We ran r2SCAN on PrCo4B [P6/mmm, #191] and found that its occupation n_5d per Pr atom is 2.5, its Pr 5d-band center vs. E_F (occupied states) is -2.86 eV, its occupation n_3d per Co atom is 7.8, its Co 3d-band center vs. E_F (occupied states) is -2.35 eV, its occupation n_2p per B atom is 2.7 and its B 2p-band center vs. E_F (occupied states) is -3.95 eV.

When Y2Ni4ZnAs3 [P-4m2, #115] is calculated with r2SCAN, the occupation n_4d per Y atom is 2.3, the Y 4d-band center vs. E_F (occupied states) is -2.93 eV, the occupation n_3d per Ni atom is 8.9, the Ni 3d-band center vs. E_F (occupied states) is -2.06 eV, the occupation n_3d per Zn atom is 9.9 and the Zn 3d-band center vs. E_F (occupied states) is -7.61 eV.

We ran r2SCAN on Ba4TiIr2O10 [Cmc2_1, #36] and found that its occupation n_5p per Ba atom is 5.9, its barycentre of the filled part of the Ba 5p band referenced to the valence band edge E_v is -12.06 eV, its occupation n_3d per Ti atom is 2.1, its barycentre of the filled part of the Ti 3d band referenced to the valence band edge E_v is -4.09 eV, its occupation n_5d per Ir atom is 6.7 and its barycentre of the filled part of the Ir 5d band referenced to the valence band edge E_v is -3.85 eV.

We ran r2SCAN on Ca2InSn [P4/mmm, #123] and found that its occupation n_5s per In atom is 1.6, its In 5s-band center vs. E_F (occupied states) is -5.34 eV, its occupation n_5p per In atom is 2.6, its In 5p-band center vs. E_F (occupied states) is -1.74 eV, its occupation n_5s per Sn atom is 1.7 and its Sn 5s-band center vs. E_F (occupied states) is -7.34 eV.

When Pd8Al2Bi [Cm, #8] is calculated with r2SCAN, the occupation n_4d per Pd atom is 9.4, the Pd 4d-band center vs. E_F (occupied states) is -2.86 eV, the occupation n_3p per Al atom is 2.0, the Al 3p-band center vs. E_F (occupied states) is -3.57 eV, the occupation n_6s per Bi atom is 1.7 and the Bi 6s-band center vs. E_F (occupied states) is -11.55 eV.

When Ni6AgAl [P4/mmm, #123] is calculated with r2SCAN, the occupation n_3d per Ni atom is 8.9, the Ni 3d-band center vs. E_F (occupied states) is -1.89 eV, the occupation n_4d per Ag atom is 9.8, the Ag 4d-band center vs. E_F (occupied states) is -5.41 eV, the occupation n_3p per Al atom is 2.5 and the Al 3p-band center vs. E_F (occupied states) is -4.29 eV.

We ran r2SCAN+rVV10 on C4H5ON2Br [P-1, #2] and found that its occupation n_2p per C atom is 2.5, its barycentre of the filled part of the C 2p band referenced to the valence band edge E_v is -5.36 eV, its occupation n_1s per H atom is 0.6, its barycentre of the filled part of the H 1s band referenced to the valence band edge E_v is -6.07 eV, its occupation n_2p per O atom is 4.0 and its barycentre of the filled part of the O 2p band referenced to the valence band edge E_v is -5.66 eV.

When Sr4Au5Ge2 [P2/m] is calculated with r2SCAN, the occupation n_5d per Au atom is 9.8, the Au 5d-band center vs. E_F (occupied states) is -4.59 eV, the occupation n_4s per Ge atom is 1.6, the Ge 4s-band center vs. E_F (occupied states) is -8.39 eV, the occupation n_4p per Ge atom is 3.4 and the Ge 4p-band center vs. E_F (occupied states) is -2.61 eV.